r²SCAN run on CsBe₄As₃ (P4/mmm, #123) finished: calculated smallest direct gap = 1.132 eV